Simulation summary

Calculations on hexagonal WC with PBEsol yield a lattice constant a of 2.901 Å and a lattice constant c of 2.830 Å. In the lab, WC (P-6m2) shows a = 2.9, c = 2.83 Å (hexagonal).
Calculations on SnF2 in P41212, tetragonal with PBE yield a lattice constant a of 5.245 Å and a lattice constant c of 8.461 Å.
Calculations on In_Ge in GeCu2O4 in Fddd, orthorhombic (substitution level 1/4) with PBEsol yield a lattice constant a of 7.871 Å, a lattice constant b of 7.896 Å, a lattice constant c of 10.12 Å, a mean distance from the doped site to its 4 nearest neighbours of 2.071 Å and a change in volume per atom of 2.546 %.
Calculations on Na_Sr (site 2 of 2) in BaSr3F8 in R-3m, rhombohedral (substitution level 1/9) with PBEsol yield a lattice constant a of 4.155 Å, a lattice constant c of 40.42 Å, a mean distance from the doped site to its 8 nearest neighbours of 2.548 Å and a change in volume per atom of -0.058 %.
Calculations on Bi_Mg in MgZn3O4 in Amm2, orthorhombic (substitution level 1/4) with PBEsol yield a lattice constant a of 3.303 Å, a lattice constant b of 7.798 Å, a lattice constant c of 7.943 Å, a mean distance from the doped site to its 4 nearest neighbours of 2.243 Å and a change in volume per atom of 3.175 %.
With PBEsol, we obtain for Na4Ag4SeSTe2 in I4mm, tetragonal a lattice constant a of 6.103 Å and a lattice constant c of 14.53 Å.
Calculations on BaSrTi2O6 in I4mm, tetragonal with PBE yield a lattice constant a of 5.605 Å and a lattice constant c of 8.199 Å.
With PBEsol, we obtain for Rh substituting for Pt in Sr4PtO6 in R-3c (1 in 4) a lattice constant a of 9.689 Å, a lattice constant c of 11.84 Å, a mean distance from the doped site to its 6 nearest neighbours of 2.044 Å and a change in volume per atom of -0.320 %.
With PBE, we obtain for Ti_Al in BaAlSiH in P3m1, trigonal (at a (0001) biaxial strain of +0.5% (ordered structure's axes), site fraction 1/9) a lattice constant a of 4.350 Å, a lattice constant c of 5.223 Å, a mean distance from the doped site to its nearest neighbour of 1.811 Å and a change in volume per atom of 0.266 %.
With PBEsol, we obtain for Pb_Hg (8-fold site) in Li4MgHg2Ge in R3m, rhombohedral (substitution level 1/8) a lattice constant a of 4.589 Å, a lattice constant c of 22.91 Å, a mean distance from the doped site to its 8 nearest neighbours of 2.905 Å and a change in volume per atom of 1.567 %.
With PBE, we obtain for TiTaNbC3 in I4mm a lattice constant a of 3.140 Å, a lattice constant c of 13.29 Å, a density of 9.068 g/cm³, a mean distance to the nearest neighbour of 2.180 Å and a shortest distance between two atoms of 2.171 Å.
Calculations on Sn_Si in C40 CrSi2 (substitution level 1/18) with r2SCAN yield a lattice constant a of 4.418 Å, a lattice constant c of 6.383 Å, a mean distance from the doped site to its 10 nearest neighbours of 2.605 Å and a change in volume per atom of 3.422 %.
Calculations on Se substituting for As (next to 3 Ga and 1 In) in In3Ga2As2Sb3 in Cm (1 in 6) with PBEsol yield a lattice constant a of 14.62 Å, a lattice constant b of 4.389 Å, a lattice constant c of 10.73 Å, a mean distance from the doped site to its 4 nearest neighbours of 2.672 Å and a change in volume per atom of 1.098 %.
Calculations on In3GaAl2P6 in P-4m2, tetragonal with PBE yield a lattice constant a of 4.044 Å and a lattice constant c of 17.23 Å.
With PBE+D3(BJ), we obtain for laitakarite (Bi4Se3) in R-3m a lattice constant a of 4.271 Å and a lattice constant c of 39.43 Å. Experimentally, it has a = 4.27, c = 40 Å (hexagonal axes, R-3m, single crystal, X-ray diffraction).
Calculations on WVSe4 in P-6m2, hexagonal with PBE+D3(BJ) yield a lattice constant a of 3.285 Å and a lattice constant c of 12.55 Å.